Simulation summary

Calculations on WTeO6 [No. 148] with GGA-PBEsol yield a ρ_calc of 6.943 g/cm3, a ⟨d_NN⟩ of 1.902 Å, a unit-cell parameter a of 5.074 Å and a lattice parameter c of 13.11 Å.